Task: estimate the LC-ωPBE-D3(BJ)/SMD//B3LYP-D4 result for the aqueous cleavage of the Si-O bond of Si(OH)3-OSiH3 (a cluster model of SiO2) by H3PO4 (3 further explicit waters, etchant at 1 mol/L, associative path) (remark: this method missed its lab check).
Answer: reactant-complex free energy at 25 °C, referenced to the free reactants 16.5 kJ/mol

Q: What does r2SCAN meta-GGA give for a free-standing 1.96 nm thick (0001) film of trigonal Ta2N (ditantalum nitride) in #164 (12 atomic layers, both faces Ta-terminated and cut 1.26 Å above the next N layer, 300 K, current along [11-20]) (remark: not checked against measurements)?
A: The ballistic conductance per unit width is 14.8 G₀/nm, the ballistic conductance per unit cross-sectional area is 0.586 ×10¹⁵ S/m², the ballistic conductance per area normalized to the bulk value is 0.833 and the conductivity normalised by its bulk value at the same constant τ is 0.592.

Q: What does PBEsol on r²SCAN geometries give for dissolved Cr in cubic NiSi2 (nickel disilicide) in #225 (rich limits set by the pure elements or spontaneous vacancies, ignoring other compounds) (remark: the same calculation in r2SCAN missed its lab check)?
A: The equilibrium activation energy for diffusion by the Ni vacancy mechanism, relative to its most stable site (Ni-rich limit) is 6.95 eV and the equilibrium activation energy for diffusion by the Ni vacancy mechanism, relative to its most stable site (Si-rich limit) is 4.78 eV.

Task: estimate the r²SCAN+rVV10 result for the reaction InMe3 → InMe2* + Me* (dissociative adsorption) on InAs(110) clean surface (1.57 nm² cell).
Answer: new In-As bond length in the product 2.61 angstrom and new C-In bond length in the product 2.17 angstrom

Q: What does r²SCAN+rVV10//rev-vdW-DF2 give for CoH(PF3)4 on Si-terminated CoSi2(111) with 6.1 preadsorbed Si atoms per nm² (1.49 nm² cell) (remark: the same calculation in rev-vdW-DF2 missed its lab check on clean surfaces)?
A: The chemisorption or physisorption energy (negative if bound) is -0.75 eV and the adsorption energy relative to that on the clean surface (positive = destabilized) is -0.14 eV.

Task: estimate the PBEsol ΔSCF on r²SCAN+rVV10 geometries result for an N atom (in C8H24N4Ta; bonded to 2 C and Ta, and to Zn of the surface) of the adsorbed product of the step O-H* + Ta(NMe2)5 → O-Ta(NMe2)4* + HNMe2 on hydroxylated wz-ZnO(0001) (5.6 μ-OH nm⁻²) (coverage 0.92 per nm²) (remark: not checked against measurements; the slab has an unscreened polarization field; the product may have lower forms).
Answer: N 1s core-level shift vs. N bonded to 2 C and Ta in gas-phase Ta(NMe2)5, averaged over 5 such atoms -1.88 eV

Task: estimate the r²SCAN+rVV10 result for NH2 on the GaN(10-10) surface, terminated by F on the outermost Ga and H on the outermost N, one per atom (coverage 1.01 per nm², intact).
Answer: surface distortion energy 0.05 eV, adsorbate distortion energy 0.01 eV, adsorbate-slab interaction energy, excluding deformation energies -0.68 eV, non-local dispersion part of the adsorption energy -0.11 eV, change in zero-point vibrational energy on adsorption 0.07 eV and maximum adsorbate vibrational wavenumber (harmonic approximation) 3485 cm^-1

Q: What does PBEsol on rescaled r²SCAN geometries give for the Mn-H pair (Mn on Ir's site and interstitial H) in Ir in Fm-3m (108-site supercell, 1.76 Å apart, sharing 3 host neighbours, H beside 3 Ir) (remark: not checked against measurements)?
A: The binding energy of the complex (positive if association is favoured) is -0.015 eV.

Task: estimate the rev-vdW-DF2 result for a bilayer of GaSe-type Ga2SSe (S-Ga-Ga-Se from the bottom) on SnS2 in AbC CaaC stacking (sites lettered from the bottom, anions in capitals, strained to a common lattice) (remark: not checked against measurements).
Answer: out-of-plane potential difference (top minus bottom, in vacuum) 289.3 mV

Q: What does RPBE//r²SCAN+rVV10 give for the reaction O-AlMe(OiPr)* + NH3 → O-AlMe(NH2)* + iPrOH (co-reactant's ligand exchange; following O-H* + AlMe2(OiPr) → O-AlMe(OiPr)* + CH4; the grafted Al is bonded to one O and one OH of the surface) on α-cristobalite SiO2(101) surface with 4.9 single silanol groups/nm² (1.63 nm² cell) (remark: not checked against measurements; includes a rearrangement of the surface)?
A: The energy of adsorption of the unreacted species (exothermic taken as negative) is -0.63 eV.

Q: What does r²SCAN on HSE06 geometries give for the Al_In–Al_In center in cubic indium(III) oxide (charge +1, spin 1/2, on the In site with 6 O at a mean 2.18 Å and the In site with 6 O at a mean 2.19 Å, about C1 symmetry)?
A: The sum of Al atomic spin populations is -0.01 electrons, the sum of In atomic spin populations is -0.01 electrons and the sum of O atomic spin populations is 1.02 electrons.

Task: estimate the ωB97M-V//r²SCAN+rVV10 result for Ti(OiPr)4 adsorbed on bare In0.5Ga0.5As(110) (coverage 0.51 per nm², intact) (remark: the same calculation in r2SCAN+rVV10 missed its lab check; the alloy is an ordered stand-in).
Answer: E_slab+ads − E_slab − E_ads,free -1.98 eV

Task: estimate the RPBE//rev-vdW-DF2 result for the reaction AlH3(N(CH3)3)* → AlH3* + N(CH3)3* on Al/Co-terminated CoAl(110) precovered with 6.6 Cl per nm² (0.91 nm² cell) (remark: the clean surface was searched harder than the layer; no saddle was found on the path).
Answer: E_max(covered) − E_max(clean) along the proposed path, each referenced to the gas 0.99 eV

Task: estimate the LAK on r²SCAN geometries result for an O atom (bonded to 1 In and 1 Ga; to 2 In and 1 Ga without the defect; 1.68 Å from the defect) at interstitial H (charge +1; as a hydroxyl; nearest metals In at 2.5 Å, Zn at 2.5 Å, Zn at 2.8 Å, In at 2.9 Å and In at 3.0 Å) in amorphous 3:2:1 indium-gallium-zinc oxide (remark: such values missed their lab check; a learned potential made the glass; the sign means little, as η is near 1).
Answer: C_Q(¹⁷O) -3.39 MHz

Q: What does r²SCAN+rVV10 with HSE06 band edges give for the point defect Sc_Ge in cristobalite-like germanium diselenide in #122 (remark: this method missed its lab check)?
A: The max. stable charge state q is 1 e and the minimum stable charge state is -1 e.

Task: estimate the r2SCAN meta-GGA result for tetragonal RuO2 (ruthenium(IV) oxide) in #136 (rutile-type structure, in tension along [001], other stresses relaxed) (remark: past the first instability in r2SCAN).
Answer: deformation energy ΔE at 15% strain in tension 276.1 meV atom⁻¹, deformation energy ΔE at 17.5% strain in tension 358.0 meV atom⁻¹, deformation energy ΔE at 20% strain in tension 443.3 meV atom⁻¹, deformation energy ΔE at 21.2% strain in tension 486.1 meV atom⁻¹, deformation energy ΔE at 22.5% strain in tension 529.6 meV atom⁻¹ and deformation energy ΔE at 23.8% strain in tension 571.5 meV atom⁻¹

Q: What does PBEsol on HSE06 geometries give for the Hf_Si–C_Si center in β-silicon nitride in #176 (charge -3, spin 1/2, about C1 symmetry, nucleus: Si with 4 N at 1.77 to 1.91 Å and 1 C at 1.93 Å, 1.93 Å from the atom with the most spin) (remark: the isotropic part lacks core polarization)?
A: The A_iso(²⁹Si) is 8.84 MHz and the axial spin-dipolar term b of the ²⁹Si A-tensor (A∥ = a_iso + 2b) is 0.95 MHz.

Q: What does PBEsol ΔSCF on r²SCAN geometries give for a Mo atom (bonded to 2 O at 2.06 to 2.09 Å and 9 Mo at 2.64 to 3.48 Å; bonded to the added O; in the electrode's outer plane) at interstitial O (1.5 Å outside the electrode's outer plane) in a stack of Mo(110)/monoclinic HfO2(010)/Mo(110) with an excess of 5.6 O atoms nm⁻² (remark: atoms' shifts narrowly missed their lab check; one small model of the interface)?
A: The Mo 3d chemical shift relative to the same atom in the absence of the defect is 0.30 eV, the Mo 3d ΔBE, initial-state part (with defect minus without, same atom) is 0.34 eV and the final-state term of ΔEB(Mo 3d) relative to the same atom in the defect-free model is -0.04 eV.

Q: What does harmonic transition-state theory on r²SCAN+rVV10//rev-vdW-DF2 give for H transfer to the surface (SiH3CH3* → SiH2CH3* + H*) on the Si-terminated TaSi2(10-12) slab with a preadsorbed I layer of 6.5 atoms nm⁻² (1.53 nm² cell) (remark: the same calculation in rev-vdW-DF2 missed its lab check on clean surfaces' barriers; an adsorbed state may be short-lived; the surface itself rearranges; the barrier may be far too high, as the path may not begin at the reactant's lowest pose; the layer rearranges into a higher form than its reference, and a lower one may exist; the search may have missed a lower arrangement of the layer; the barrier may be far too high, as the top wasn't joined to the reactant; getting through the layer probably has a higher barrier; no saddle, as the path falls straight to the products)?
A: The log10 of the reverse rate constant in s⁻¹ at 300 °C, per site at unit coverages is 6.9.

Task: estimate the r2SCAN meta-GGA result for bromine-doped In2O3 (Ia-3) containing 9.5×10²⁰ cm⁻³ of substitutional Br_O (2.08% of that sublattice) (periodic array of neutral dopants, at the undoped r2SCAN lattice, no spin-orbit coupling) (remark: the same calculation in HSE06 missed its lab check).
Answer: calculated doping-induced change in the separation of the host-like conduction and valence band edges 0.016 eV

Q: What does r²SCAN molecular dynamics give for a recoiling O atom in InGaZnO4 (layered, Ga/Zn-ordered structure, axes b < a < c, bonded to 1 Ga and 3 In, 182-atom cell at 0 K, kicked about 3° off [-100], 28° from pointing at a bonded neighbour, on a line that passes 1.1 Å from the In atom 2.0 Å ahead)?
A: The greatest distance of the primary recoil atom from its original site for an initial kinetic energy of 11.9 eV is 1.67 angstrom, the greatest distance of the primary recoil atom from its original site for an initial kinetic energy of 14.3 eV is 2.11 angstrom, the greatest distance of the primary recoil atom from its original site for an initial kinetic energy of 17.2 eV is 3.10 angstrom and the greatest distance of the primary recoil atom from its original site for an initial kinetic energy of 24.8 eV is 2.78 angstrom.

Task: estimate the RPBE result for the V_Ta–Zn_Ta center in bcc tantalum metal (in the lowest form on its migration path) (remark: a rival form or path lies close; the same calculation in PBEsol missed its lab check).
Answer: algebraically smallest eigenvalue of Pij, the elastic dipole tensor (positive if the crystal expands) -13.9 eV, intermediate eigenvalue of the elastic dipole tensor (positive for lattice expansion) -13.9 eV and maximum eigenvalue of the elastic dipole tensor Pij (positive = expansive) -13.0 eV

Q: What does PBEsol on r²SCAN geometries give for the recoil ejection of O from the surface of hydroxylated m-HfO2(001) (7.6 bridging OH nm⁻²) (kick along the outward normal to the O atom, which has 2 O-Hf bonds to the surface and lies 0.78 Å below the highest atom, 1.06 nm² cell at 0 K) (remark: not checked against measurements)?
A: The energy required to fully detach neutral O without re-optimisation of any atomic positions is 10.01 eV.

Task: estimate the rev-vdW-DF2 result for HCO adsorbed on Ru(0001) precovered with 1,5-cyclooctadiene at 1.3 molecules per nm² (1.59 nm² cell, cod: 1,5-cyclooctadiene).
Answer: shortest interfacial C–Ru bond, adsorbate C to surface Ru 2.10 angstrom, shortest interfacial O–Ru bond, adsorbate O to surface Ru 2.06 angstrom, C-H bond length of the adsorbed species 1.11 angstrom and C-O bond length of the adsorbed species 1.33 angstrom